According to transition-state theory on r2SCAN+rVV10, one HF molecule in Si$_{30}$C$_{10}$O$_{55}$H$_{30}$ model of organosilicate glass (SiCOH) with a methyl-to-silicon ratio of 1:3 (at the bottleneck of one simulation cell, centered 1.83 Å from the nearest atom of the unperturbed glass, shortest guest–host contact F···H 2.10 Å) (remark: not checked against measurements; the glass is a bond-switching model; the gas only turns or shifts at the saddle; a lower path may be missing; uncertain by an order of magnitude or more; a real film may be far more permeable) has a log10 of that cell's dilute-gas permeability in mol/(m s Pa) at 200 °C of -12.8 and a log10 of that cell's dilute-gas permeability in mol/(m s Pa) at 400 °C of -13.0. At the PBEsol (partly with r2SCAN force constants) + T-matrix level, Se on the C site in 4H-silicon carbide (space group P6$_{3}$mc) (4H, hexagonal C site, charge state +2) (remark: not checked against measurements; the defect's scattering is probably a little low; a weak resonance can come from the cell's size) shows a phonon-scattering resonance frequency f$_{res}$ of 4.9 THz.